Computed values

Crystal  Case  Functional  Remark  Energy of the transition state less that on the clean surface, both relative to the gas [eV]
reaction Ru(C2H5)Cp(CO)2* → Ru(C2H5)Cp(CO)* + CO* on Ru(10-15) precovered with 4.1 C2H5 per nm²  1.69 nm² cell  optB88-vdW//rev-vdW-DF2  the same calculation in rev-vdW-DF2 missed its lab check on clean surfaces' barriers; it binds differently on the clean surface  1.40